formula & space group & theory & remark & result \\
\hline
Y4C2Bi & Cmcm, No. 63 & r²SCAN & - & principal EFG component Vzz at the C site -0.46 ×10²¹ V/m²; C quadrupolar asymmetry parameter ηQ 0.70; principal EFG component Vzz at the Bi site -16.2 ×10²¹ V/m²; Bi quadrupolar asymmetry parameter ηQ 0.33; Bi NQCC (absolute value) 165 MHz; frequency of the uppermost Bi NQR line 27.2 MHz \\
Li5TcO6 & C2/m, No. 12 & HSE & - & theoretical minimum direct band gap 2.70 eV; theoretical band gap with SOC 2.57 eV \\
LaRh6Si4 & P-6m2, No. 187 & r²SCAN & - & ⟨q_Bader⟩(La) 1.57 e; ⟨q_Bader⟩(Rh) -0.67 e; ⟨q_Bader⟩(Si) 0.61 e \\
NaInGa2Cl8 & P-3, No. 147 & r²SCAN+rVV10 & - & 3p orbital population per Cl atom (occupied states) 5.4; mean energy of the filled chlorine 3p states measured from the valence band edge -1.64 eV \\
CuZn2SnSe4 & I-42m, No. 121 & r²SCAN+rVV10 & - & formation energy -0.50 eV atom⁻¹ \\
K2HAt & Pnma, No. 62 & r²SCAN+rVV10 & - & average volume per atom 32.4 Å³/atom \\
LaEuI4 & C2/c, No. 15 & r²SCAN+rVV10 & - & principal EFG component Vzz at the La site -8.45 ×10²¹ V/m²; La quadrupolar asymmetry parameter ηQ 0.54; La NQCC (absolute value) 42.1 MHz; frequency of the uppermost La NQR line 8.74 MHz; principal EFG component Vzz at the Eu site -3.96 ×10²¹ V/m²; Eu quadrupolar asymmetry parameter ηQ 0.51 \\
RbBaRhH6 & F-43m & r²SCAN & - & mean Rb Bader volume 25.4 Å^3; mean Ba Bader volume 28.5 Å^3; mean Rh Bader volume 17.3 Å^3; mean H Bader volume 10.6 Å^3 \\
Tl3La3NpS8 & R-3m, No. 166 & r²SCAN+rVV10 & - & Np–S nearest-neighbor distance 2.71 Å; La–S nearest-neighbor distance 2.87 Å; Tl–S nearest-neighbor distance 3.24 Å \\
TiNi12 & I4/mmm, No. 139 & r²SCAN & - & average volume per atom 11.2 Å³/atom \\
AgCr2PaO8 & I-4m2, No. 119 & HSE & - & theoretical band gap 2.02 eV \\
Sr3YNi2O8 & Amm2 & r²SCAN+U & - & principal EFG component Vzz at the Y site -7.59 ×10²¹ V/m²; Y quadrupolar asymmetry parameter ηQ 0.06 \\
C12H16MoO7P & P-1, No. 2 & r²SCAN+rVV10 & - & 3p orbital population per P atom (occupied states) 1.6; mean energy of the filled phosphorus 3p states measured from the valence band edge -6.00 eV; 2p orbital population per O atom (occupied states) 4.4; mean energy of the filled oxygen 2p states measured from the valence band edge -5.26 eV \\
KSb3O4Cl2 & Amm2, No. 38 & r²SCAN & - & mean K Bader volume 17.5 Å^3; mean Sb Bader volume 18.6 Å^3; mean O Bader volume 13.4 Å^3; mean Cl Bader volume 28.7 Å^3 \\
Tb5Br8 & C2/m, No. 12 & HSE & 4f levels left out & theoretical band gap 0.00 eV \\
LaZn2P2 & P-3m1, No. 164 & r²SCAN & - & principal EFG component Vzz at the La site -1.54 ×10²¹ V/m²; La quadrupolar asymmetry parameter ηQ 0.00; La NQCC (absolute value) 7.65 MHz; frequency of the uppermost La NQR line 1.64 MHz; principal EFG component Vzz at the Zn site 0.26 ×10²¹ V/m²; Zn quadrupolar asymmetry parameter ηQ 0.00 \\